DFT-PBEsol predicts that the (11-20) CoNi₅ surface (space group P-6m2) (7.3 Å slab) has a total magnetic moment per atom of 0.86 μ_B/atom.

As measured, CrPt3 (Pm-3m) has a saturation moment per atom of 0.545 μB (Cu3Au type, 0 K, ordered state). HISS gives L12 CrPt₃ a total magnetic moment per atom of 0.65 μ_B/atom.

DFT (LDA) gives the (100) Sr₃Cr₂O₈ surface (space group C2) (8.6 Å slab) a total magnetic moment per atom of 0.15 μ_B/atom.

DFT-r2SCAN predicts that the (110) surface of Co2Ni2GeSi3 (space group Fmm2) (6.6 Å film) has a total magnetic moment per atom of 0.17 μ_B/atom.

DFT-r2SCAN predicts that the (101) surface of Ru2CoAl2 (space group I4/mmm) (9.0 Å film) (remark: doubtful) has a total magnetic moment per atom of 0.70 μ_B/atom.

DFT-r2SCAN predicts that UCuC₂ (space group P4/nmm) has a total magnetic moment per atom of 0.26 μ_B/atom.

DFT-HSE06 gives a (100) film of Ta6Ru5Rh (about 12 Å thick ({110} on the underlying tetragonal axes), with Mn for the outermost Ru) a total magnetic moment per atom of 0.49 μ_B/atom.

HSE03 predicts that the (0001) MgCoO₃ surface (space group R-3) (9.0 Å slab) has a total magnetic moment per atom of 0.20 μ_B/atom.